First-principles data

1. β-Si3N4, point defect Sr_Si, 1E20 defects/cm3 of charge -2, Sr shifted off its lattice site (interstitial-like, adjacent vacancy), no phonon scattering by carriers, direction-averaged: HSE06 (partly with r²SCAN force constants) + T-matrix and Boltzmann transport (remark: the same calculation in r2SCAN missed its lab check on dopants that give free carriers; the defect's scattering is probably a little low; this method makes the pure crystal's conductivity far too high) extra thermal resistivity at T = 300 K 11 m K/kW